Computed values

Task: estimate the HISS result for tetragonal Al5 Ta1 Ti4(110) [P4/mmm] (t_film = 5.9 Å).
Answer: calculated electronic band gap 0.00 eV

Q: What does DFT (PBEsol) give for a neutral missing Ag atom (site 4 of 5) in tetragonal Ag12 Mg1 Sn3 [P4/mmm] (supercell of 32 atoms)?
A: The electronic density of states near the Fermi level (within about 0.4 eV) is 0.322 states/eV per atom.